DFT results

1. MnNi2Ta (I4/mmm, no. 139): r2SCAN (remark: doubtful: two programs disagree under PBEsol) optical extinction coefficient at a wavelength of 193 nm 2.461
2. InBiV2O8 (P2/c), 2 + 2 superlattice: PBEsol (remark: doubtful: two programs disagree under PBEsol) optical extinction coefficient at a wavelength of 193 nm 1.871